DFT results

Within r2SCAN+rVV10, a free-standing (010) film of 6 cation layers cut from antipolar orthorhombic (Pbca) HfO2 (indexed on a 10.0 × 5.2 × 5.0 Å cell, at -1.5% biaxial strain, bare) (remark: this method missed its lab check) is found to have a bulk-referenced out-of-plane strain between cation planes 1 and 2 (labeled from the surface, two-face average) of 1.5 %, a bulk-referenced out-of-plane strain between cation planes 2 and 3 (labeled from the surface, two-face average) of 0.5 % and a bulk-referenced out-of-plane strain between cation planes 3 and 4 (labeled from the surface, two-face average) of -0.4 %. a near-interface O vacancy with added NH, for a-HfO<sub>2</sub> on a-InGa<sub>3</sub>Zn<sub>2</sub>O<sub>8</sub> (0.7 angstroms inside the InGa<sub>3</sub>Zn<sub>2</sub>O<sub>8</sub> (amorphous) from interface 1) was studied in DFT-HSE06 (remark: one site in one model; the glass itself may hold the carrier; the passivant doesn't stay bonded at the defect; includes a wider rearrangement of the stack; this method missed its lab check), where its +5/0 trap level above the valence band edge of amorphous InGa<sub>3</sub>Zn<sub>2</sub>O<sub>8</sub> equals 2.31 eV. An O atom (bonded to 1 In, 1 Ga and 1 Zn; 3.72 Å from the defect) at interstitial H (charge -1; as a hydroxyl; nearest metals In at 2.5 Å, In at 2.5 Å, Zn at 2.9 Å, In at 2.9 Å and Zn at 3.0 Å) in a-InGaZnO (In:Ga:Zn = 2:1:3) was studied in DFT-r2SCAN (remark: such values missed their lab check; a learned potential made the glass; metals trap two of the electrons, and in HSE06 such forms are almost never as stable as charge +1; includes a lasting rearrangement of the glass), where its NQCC C_Q for ¹⁷O equals 4.12 MHz and its asymmetry η<sub>Q</sub> of the quadrupole coupling tensor equals 0.49. Within PBEsol on r2SCAN geometries, an extra Re atom in amorphous Ru50Ti50 (relaxed from the largest voids, mean over sites) (remark: the same calculation in r2SCAN missed its lab check; a learned potential made the glass; other atoms move most in some hops; single hops understate the barrier to diffusion) is found to have a lowest single-hop migration barrier of 1.09 eV. Within r2SCAN + T-matrix, H incorporated on the N sublattice (H<sub>N</sub>) in AlN (aluminium nitride) (q = -1, S = 1/2, H displaced into an interstitial-vacancy-like configuration) (remark: not checked against measurements; the defect's scattering is probably a little low; a charged defect's resonance can depend on the cell's size; leaves out scattering by the defect's spin or reorientation; the change in the bonds probably reaches beyond the atoms calculated) is found to have a lowest phonon scattering resonance frequency (sharp or broad) from phase-shift analysis of 3.2 THz. Within rev-vdW-DF2, the reaction Rh(hfac)(CO)2* → Rh(CO)2* + hfac* on Rh(211) precovered with 10.1 H per nm² (1.78 nm² cell, hfac: hexafluoroacetylacetonate) (remark: this method missed its lab check on clean surfaces' barriers; the barrier may be far too high, as the path may not begin at the reactant's lowest pose; DFT didn't follow the whole path) is found to have an activation energy from the adsorbed reactant of 1.05 eV and an apparent activation barrier, referenced to the gas-phase reactant of -1.90 eV. fluorinated anatase TiO<sub>2</sub>(001) carrying 4.7 atop F per square nanometre, after uptake of 1.6 HF per square nanometre (A = 1.28 nm² per surface cell) was studied in HSE06//r2SCAN+rVV10 (remark: a rebuilt layer, which a real surface needn't reach), where its E<sub>VBM</sub> − E<sub>vac</sub> for the upper half of the slab equals -9.10 eV and its CBM of the slab's upper half vs. vacuum equals -5.18 eV. An O atom (bonded to 2 Ga and 1 Zn at 1.84 to 1.95 Å) in amorphous In-Ga-Zn oxide (In:Ga:Zn = 1:1:2) (defect-free, quenched sample 7) was studied in r2SCAN with semicore states (remark: such values missed their lab check; a learned potential made the glass), where its NQCC C_Q for ¹⁷O equals 4.68 MHz. Within PBEsol ΔSCF on r2SCAN+rVV10 geometries, a C atom (in C11H19O2; bonded to H and 2 C) of reacted 2,2,6,6-tetramethyl-3,5-heptanedione (enol) (split into C11H19O2 (on Mo) and H (on O)) on Mo(110) surface with a 1/2 ML (2×1) oxygen overlayer in threefold sites (areal coverage of 0.55 per square nanometer) (remark: its lab check passed, but had no case like this; other products may be lower) is found to have a C 1s core-level binding energy relative to E<sub>F</sub> (calibrated against one experimental peak) of 284.06 eV. Within DFT-r2SCAN, an O atom (bonded to 1 In and 2 Ga; 3.16 Å from the defect) at interstitial H (charge -1; as H on metal; nearest metals Ga at 1.7 Å, In at 1.9 Å, Ga at 3.0 Å, Ga at 3.3 Å and In at 3.3 Å) in non-crystalline In-Ga oxide of metal composition In:Ga = 1:2 (remark: not checked against measurements; a learned potential made the glass; usually not the lowest form at this charge; without the cell's charged background, about 0.2 eV higher per unit of positive charge; with the core hole its sign may differ) is found to have an O 1s binding energy shift without final-state effects, relative to the O average in the defect-free film of -0.33 eV and an initial-state O 1s core-level shift (CLS) from the same atom's binding energy in the pristine structure of -0.28 eV. An O atom (bonded to 4 Zn; 3.84 Å from the defect) at an O vacancy with one H 3.8 Å away (charge -1; as H on metal; the missing O was bonded to 2 Ga and 1 Zn; the metals nearest to the vacant site are Zn at 1.7 Å, Ga at 1.8 Å, Zn at 2.1 Å, Zn at 2.4 Å and Zn at 2.8 Å) in amorphous Ga-Zn oxide (Ga:Zn = 1:2) was studied in LAK on r2SCAN geometries (remark: such values missed their lab check; a learned potential made the glass; metals trap two of the electrons, and in HSE06 such forms are almost never as stable as charge +1), where its NQCC C_Q for ¹⁷O equals -1.80 MHz. Within ωB97X-D3(BJ), gaseous Y(NEtMe)2(OH)⁻ (doublet, anion of: bis(ethylmethylamido)(hydroxo)yttrium) is found to have a net atomic charge of yttrium in the Hirshfeld scheme of 0.22 e, a Hirshfeld charge on each ethylmethylamido ligand of -0.43 e, an OH group charge (Hirshfeld) of -0.36 e, a Hirshfeld spin density on Y of 0.86, a Hirshfeld spin population on each ethylmethylamido ligand of 0.07 and a sum of Hirshfeld spin populations on O and H of the hydroxo ligand of 0.01. the reaction Al(dmap)(CH3)2* → Al(dmap)(CH3)* + CH3* on Al-terminated NiAl(100) (dmap: 1-dimethylamino-2-propoxide) was studied in r2SCAN+rVV10//rev-vdW-DF2 (remark: the same calculation in rev-vdW-DF2 missed its lab check; no saddle, as the path falls straight to the products), where its barrier along the proposed path, relative to the adsorbed reactant equals 0.01 eV and its highest energy on the proposed pathway, relative to the vapour-phase reactant equals -2.45 eV. An O atom (bonded to 2 Ga and 1 Zn; 2.86 Å from the defect) at an O vacancy with one H 2.4 Å away (charge -1; as H on metal; the missing O was bonded to 1 Ga and 2 Zn; the metals nearest to the vacant site are Zn at 1.5 Å, Ga at 1.6 Å, Zn at 1.6 Å, Zn at 3.5 Å and Ga at 3.6 Å) in low-density non-crystalline InGaZnO<sub>4</sub> (mass density 5.24 g/cm³) was studied in DFT-r2SCAN (remark: such values missed their lab check; a learned potential made the glass; metals trap two of the electrons, and in HSE06 such forms are almost never as stable as charge +1), where its NQCC C_Q for ¹⁷O equals 4.97 MHz and its asymmetry η<sub>Q</sub> of the quadrupole coupling tensor equals 0.51. Within ωB97M-V/C-PCM//B3LYP-D4, OH⁻ cleavage of Si-O in Si(CH<sub>2</sub>CH<sub>2</sub>CF<sub>3</sub>)(OH)<sub>2</sub>-OSiH<sub>3</sub>(aq), a cluster model of a low-κ film or a silane monolayer (plus 3 explicit H2O, etchant conc. 1 M, proceeding associatively) (remark: this method missed its lab check) is found to have a Gibbs energy change ΔG for forming the prereaction complex from the separated reactants at 25 °C of -9.4 kJ mol⁻¹, a Gibbs energy of activation Δ‡G for TS1 measured from the isolated reactants (formation of the Si-O bond, 25 °C) of 39.8 kJ mol⁻¹, a free energy of the adduct intermediate relative to the isolated reactants at 25 °C of 19.0 kJ mol⁻¹, a relative free energy of TS2 at 25 °C (Si-O cleavage, separated reactants taken as zero) of 34.1 kJ mol⁻¹ and a ΔG<sub>PC</sub> relative to isolated reactants (T = 25 °C) of -16.7 kJ mol⁻¹. The reaction ZnEt* → Zn* + Et* (further dissociation; following ZnEt2 → ZnEt* + Et*; the grafted Zn is bonded to one O of the surface) on clean monoclinic ZrO<sub>2</sub>(-111) (lateral cell area of 1.33 nm²) was studied in rev-vdW-DF2//r2SCAN+rVV10 (remark: not checked against measurements; the saddle may be that of another motion), where its ΔE‡ equals 2.27 eV, its activation energy of the reverse reaction equals 0.03 eV and its energetic span δE, max(E<sub>j</sub> − E<sub>i</sub>) with state j after state i equals 2.27 eV.